With PET-OMAD-S (machine-learned potential), we obtain for Sr3Tl6As4P2 in P-1 an E_form of -0.39 eV per atom. Calculations on NbW4Mo in C2/m with DFT (PBEsol) yield an E_form of -0.06 eV per atom. With MACE-MPA-0 (machine-learned potential), we obtain for Mn3Fe5 in Pmm2 an E_form of 0.02 eV per atom. Calculations on Ti5GaSb2 in I4/mcm with r2SCAN-L (remark: doubtful: it includes the strain energy of another functional's geometry) yield an E_form of -0.55 eV per atom. With HSE06 hybrid DFT, we obtain for Ta5W4 in I4/mmm (remark: doubtful: it includes the strain energy of another functional's geometry) an E_form of -0.09 eV per atom. Calculations on WSiC2 in R3m with PET-MAD-S 1.6 (machine-learned potential) yield an E_form of 0.14 eV per atom. With DFT (PBEsol), we obtain for Cs2KIrH6 in Fm-3m an E_form of -0.39 eV per atom. Calculations on Sn5Ge2Si5 in Pm with DFT (PBEsol) yield an E_form of 0.15 eV per atom. Calculations on BaRh2Zn in R3m with HSE06 hybrid DFT (remark: doubtful: it includes the strain energy of another functional's geometry) yield an E_form of -0.36 eV per atom. With DFT-LDA, we obtain for Pb4CdS5 in I4/m (remark: doubtful: it includes the strain energy of another functional's geometry) an E_form of -0.58 eV per atom. Calculations on In3AlGa2As3Sb3 in P31m with DFT-LDA (remark: doubtful: it includes the strain energy of another functional's geometry) yield an E_form of -0.17 eV per atom. Calculations on ZnHg3SSeTe2 in Fmm2 with r2SCAN meta-GGA yield an E_form of -0.31 eV per atom. Calculations on Mg5S3TeSe in Imm2 with DFT-LDA (remark: doubtful: it includes the strain energy of another functional's geometry) yield an E_form of -1.33 eV per atom. With GAM, we obtain for Ba2IrBiO6 in P-1 (remark: doubtful: it includes the strain energy of another functional's geometry) an E_form of -1.44 eV per atom. With r2SCAN meta-GGA, we obtain for Mg2PbGe3Sn2Se8 in C2/m an E_form of -0.56 eV per atom. Calculations on sodium hexachlorozirconate(IV) (Na2ZrCl6) in R-3 with rVV10 yield an E_form of -2.04 eV per atom. Experimentally, Na2ZrCl6 (P-3m1) has a formation enthalpy of -1835 kJ/mol (298 K). Calculations on CrTiHfN3 in P3m1 with r2SCAN meta-GGA (remark: not the ground state; doubtful: it includes the strain energy of another functional's geometry) yield an E_form of -1.54 eV per atom. With PET-OMat-S (machine-learned potential), we obtain for ordered Hg0.5Zn0.5Te in I-42d an E_form of -0.31 eV per atom. Calculations on a 2D form of TaMoReS6 in Cm (1 monolayer) with DFT-LDA (remark: doubtful: it includes the strain energy of another functional's geometry) yield an E_form of -1.10 eV per atom. With HSE06 hybrid DFT, we obtain for La2PtGa in P21/m (remark: doubtful: it includes the strain energy of another functional's geometry) an E_form of -0.94 eV per atom. Calculations on Sc4SbTe4 in C2/m with HSE06 hybrid DFT yield an E_form of -1.38 eV per atom. With DFT (PBEsol), we obtain for ordered Cd0.25Hg0.75Te in Pmn21 an E_form of -0.19 eV per atom. With r2SCAN meta-GGA, we obtain for Zr2IrZn in P21/m an E_form of -0.71 eV per atom. With HSE06 hybrid DFT, we obtain for Ag2ZnSiS2Te2 in Fmm2 an E_form of -0.37 eV per atom. Calculations on ZrTa2Si2 in P4/mbm with r2SCAN meta-GGA yield an E_form of -0.68 eV per atom. With r2SCAN meta-GGA, we obtain for Zr4HF3 in I-42m an E_form of -1.78 eV per atom. With r2SCAN meta-GGA, we obtain for InSn2 in I4/mmm an E_form of 0.16 eV per atom. Calculations on MgVO3 in Cmcm with TM yield an E_form of -2.59 eV per atom. Calculations on Fe3Pt2Pd in P2/m with PET-OMat-S (machine-learned potential) yield an E_form of -0.18 eV per atom. With DFT (PBEsol), we obtain for MgNb2Ir2 in P4/mbm an E_form of -0.38 eV per atom. With r2SCAN meta-GGA, we obtain for V2WSi6 in C222 an E_form of -0.40 eV per atom. Calculations on Hf2Mn3Fe in P63/mmc with r2SCAN+rVV10 yield an E_form of -0.12 eV per atom.